First-principles data

PBE gives ZrTa3Nb4N8 (P3m1) (at 12 GPa) a density of states within about 0.4 eV of the Fermi level of 0.226 states/eV per atom.